Simulation summary

HfCo2 [Fd-3m], at 6 GPa / r2SCAN (remark: without LO-TO splitting) / ω_max(Γ): 345 cm-1